Simulation summary

Within PET-MAD-S 1.6+D3(BJ) (machine-learned potential), 4H-silicon carbide is found to have a ΔE_f of -0.36 eV/atom. When it is measured, the formation enthalpy is -66.6 kJ/mol (4H).
delta-molybdenum mononitride (space group P63mc) was studied in DFT-r2SCAN, where its density of states within about 0.4 eV of the Fermi energy equals 0.374 states/eV per atom.
Within DFT-PBEsol, a (001) surface slab of copper(I) sulfide (ca. 8 Å thick, outermost copper exchanged for silver) is found to have a valence band maximum below the vacuum level of 4.01 eV.
Within DFT (LDA), Se-site As (site 3 of 4) in Hf1 Se8 Ti2 Zr1 (space group P2/m) (site fraction 1/16) is found to have a density of states within about 0.4 eV of the Fermi energy of 0.325 states/eV per atom.
Within PET-MAD-S 1.6+D3(BJ) (machine-learned potential), Ga5P2As2Sb (space group R3m) is found to have a frequency of the lowest Γ-point optical mode (negative values denote imaginary frequencies) of 41.01 cm^-1.
the nickel(111) surface (t_film = 18.0 Å) was studied in DFT-PBE (remark: doubtful: it includes the strain energy of another functional's geometry), where its E_surf equals 1.94 J m-2. When Ni (fcc, Fm-3m) is measured, the mean surface energy is 2.27 J/m² (best value, extrapolated to 0 K).
the N3 Ta1 W2(10-10) surface (space group P-62c) (t_film = 4.3 Å) was studied in DFT-PBE, where its ⟨d_NN⟩ equals 2.122 Å, its film thickness measured between the outermost atomic centers equals 2.716 Å and its minimum atomic pair distance r_min equals 2.103 Å.
Within DFT-r2SCAN, a neutral Pt vacancy (4-fold site) in Ga2 Pt2 Sc1 Ta1 (space group Pmc21) (24-atom cell, chemical potentials of the pure elements) is found to have a formation enthalpy of 2.10 eV.
Within MACE-MPA-0 (machine-learned potential), Li2 Nb1 O6 Ta1 (space group Amm2) is found to have a frequency of the lowest Γ-point optical mode (negative values denote imaginary frequencies) of 60.49 cm^-1.
Within DFT-r2SCAN, Al1 Ga3 In2 Sb6 (space group P3m1) is found to have a lattice parameter a of 4.424 Å and a length of lattice vector c of 21.96 Å.
Ge1 S1 Se1 (space group P3m1) was studied in PBE+D3, where its ΔE_f equals -0.21 eV/atom.
Within WC, a neutral O vacancy in a sheet of lithium hydroxide (24-atom cell, chemical potentials of the pure elements) is found to have a formation enthalpy of 4.19 eV.
the palladium(001) surface (t_film = 9.8 Å) was studied in SevenNet-0 (machine-learned potential), where its E_surf equals 1.24 J m-2. In experiments on Pd (fcc, Fm-3m), the mean surface energy is 2.1 J/m².
Within DFT-PBE, the Mo2 Si6 W1(001) surface (space group C222) (t_film = 19.7 Å) is found to have a work function of 4.19 eV.
Within DFT-PBE, the (010) surface of Ta2NbCN2 (space group Amm2) (9.2 Å film) is found to have a density of states within about 0.2 eV of the Fermi energy of 0.489 states/eV per atom.
F1 Sb1 Sr2 (space group P4/mmm) was studied in PW91, where its computed E_LUMO − E_HOMO equals 0.054 eV.